Within r2SCAN+rVV10 with HSE06 band edges, Pa-3 MgTe2(100) on F-43m BAs(110) is found to have a valence band offset (MgTe2 relative to BAs) of -0.361 eV and a conduction band offset (MgTe2 relative to BAs) of -0.373 eV.